Simulation summary

In2GaF5 (P4/mmm) | r2SCAN meta-GGA | nearest neighbours (Ga–F): 1.87 Å | nearest neighbours (In–F): 2.94 Å
SrCd2MnF8 (I-4) | r2SCAN+U | nearest neighbours (Mn–F): 2.10 Å | nearest neighbours (Cd–F): 2.25 Å | nearest neighbours (Sr–F): 2.42 Å
Y2MgTe3 (#167) | r2SCAN+rVV10 | nearest neighbours (Y–Te): 3.06 Å | nearest neighbours (Mg–Te): 3.08 Å
Ca8Ir2Pt (#8) | r2SCAN meta-GGA | nearest neighbours (Ca–Ir): 2.83 Å | nearest neighbours (Ca–Pt): 2.99 Å
V3Mo2Cr2 (#12) | r2SCAN meta-GGA | nearest neighbours (Mo–Cr): 2.58 Å | nearest neighbours (V–Mo): 2.59 Å | nearest neighbours (V–V): 2.60 Å
Sr3Ag4Sb4 (Immm) | r2SCAN+rVV10 | nearest neighbours (Ag–Sb): 2.81 Å | nearest neighbours (Sr–Sb): 3.33 Å | nearest neighbours (Sr–Ag): 3.40 Å
CsNbS3 (#11) | r2SCAN+rVV10 | nearest neighbours (Nb–S): 2.20 Å | nearest neighbours (Cs–S): 3.52 Å
Zr3VTe8 (#12) | r2SCAN+rVV10 | nearest neighbours (V–Te): 2.80 Å | nearest neighbours (Zr–Te): 2.89 Å
Ce2NpN4 (Pbam) | r2SCAN meta-GGA | nearest neighbours (Np–N): 2.08 Å | nearest neighbours (Ce–N): 2.33 Å
CsFe2Cl6 (#5) | r2SCAN+U+rVV10 | nearest neighbours (Fe–Cl): 2.17 Å | nearest neighbours (Cs–Cl): 3.39 Å
NbNi4Zn5 (#123) | r2SCAN meta-GGA | nearest neighbours (Ni–Zn): 2.46 Å | nearest neighbours (Nb–Zn): 2.80 Å
CaLa2Mg (#99) | r2SCAN meta-GGA | nearest neighbours (Ca–Mg): 3.45 Å | nearest neighbours (La–Mg): 3.49 Å | nearest neighbours (La–La): 3.70 Å
Pb2MnF11 (#72) | r2SCAN meta-GGA | nearest neighbours (Mn–F): 1.82 Å | nearest neighbours (Pb–F): 2.02 Å
CaBi3Ru4O14 (#5) | r2SCAN meta-GGA | nearest neighbours (Ru–O): 1.96 Å | nearest neighbours (Ca–O): 2.19 Å | nearest neighbours (Bi–O): 2.23 Å
Tb6Ni2Sn (#71) | r2SCAN meta-GGA | nearest neighbours (Ni–Ni): 2.51 Å | nearest neighbours (Tb–Ni): 2.70 Å | nearest neighbours (Tb–Sn): 3.07 Å
La2IrPdGe4 (#38) | r2SCAN meta-GGA | nearest neighbours (Ir–Ge): 2.42 Å | nearest neighbours (Pd–Ge): 2.47 Å | nearest neighbours (La–Ge): 3.27 Å
Tl2Al2O(PO4)2 (#2) | r2SCAN meta-GGA | nearest neighbours (P–O): 1.51 Å | nearest neighbours (Al–O): 1.69 Å | nearest neighbours (Tl–O): 2.59 Å
GdAuPb (#216) | r2SCAN meta-GGA | nearest neighbours (Au–Pb): 2.96 Å | nearest neighbours (Gd–Au): 2.96 Å
BaCa2Pt (#63) | r2SCAN meta-GGA | nearest neighbours (Ca–Pt): 3.01 Å | nearest neighbours (Ba–Pt): 3.19 Å
LiNiRhO4 (Imma) | r2SCAN+U | nearest neighbours (Ni–O): 1.94 Å | nearest neighbours (Li–O): 1.95 Å | nearest neighbours (Rh–O): 1.98 Å
NaCdAuTe2 (Pccm) | r2SCAN+rVV10 | nearest neighbours (Au–Te): 2.61 Å | nearest neighbours (Cd–Te): 2.86 Å | nearest neighbours (Na–Te): 3.11 Å
Na2VPN4 (#82) | r2SCAN meta-GGA | nearest neighbours (P–N): 1.64 Å | nearest neighbours (V–N): 1.79 Å | nearest neighbours (Na–N): 2.45 Å
CsCoNp2S4 (#63) | r2SCAN meta-GGA | nearest neighbours (Co–S): 2.32 Å | nearest neighbours (Np–S): 2.77 Å | nearest neighbours (Cs–S): 3.42 Å
LaScPt2 (#38) | r2SCAN meta-GGA | nearest neighbours (La–Pt): 2.81 Å | nearest neighbours (Pt–Pt): 2.90 Å | nearest neighbours (Sc–Pt): 2.95 Å
Ca3Y5Se8 (#166) | r2SCAN meta-GGA | nearest neighbours (Y–Se): 2.89 Å | nearest neighbours (Ca–Se): 2.91 Å
Y7BCl12 (R-3) | r2SCAN+rVV10 | nearest neighbours (Y–B): 2.50 Å | nearest neighbours (Y–Cl): 2.70 Å
EuIrAl4Si2 (P4/mmm) | r2SCAN meta-GGA | nearest neighbours (Si–Si): 2.34 Å | nearest neighbours (Ir–Al): 2.51 Å | nearest neighbours (Eu–Si): 3.19 Å
Y(OH)3 (R-3) | r2SCAN meta-GGA | nearest neighbours (O–H): 0.98 Å | nearest neighbours (Y–O): 2.26 Å
Ta4WRu3 (#139) | r2SCAN meta-GGA | nearest neighbours (Ta–Ru): 2.72 Å | nearest neighbours (Ta–W): 2.74 Å
K2LiCdBr5 (#36) | r2SCAN+rVV10 | nearest neighbours (Li–Br): 2.42 Å | nearest neighbours (Cd–Br): 2.68 Å | nearest neighbours (K–Br): 3.19 Å
Sr2Ag4GeSb3 (#115) | r2SCAN+rVV10 | nearest neighbours (Ag–Sb): 2.69 Å | nearest neighbours (Ag–Ge): 2.78 Å | nearest neighbours (Sr–Sb): 3.46 Å
Ho2Mn12P7 (#174) | r2SCAN meta-GGA | nearest neighbours (Mn–P): 2.30 Å | nearest neighbours (Ho–P): 2.86 Å